DFT results

r2SCAN gives CCoGd in #131 an E_f of -0.29 eV atom⁻¹.